Computed values

Ge1 O24 V5 Y6 (space group P-1) | r2SCAN+U | ΔE$_f$ -3.10 eV per atom
Cd10 Mg4 Si1 Te16 (space group I-42m) | r2SCAN+rVV10 | ΔE$_f$ -0.56 eV per atom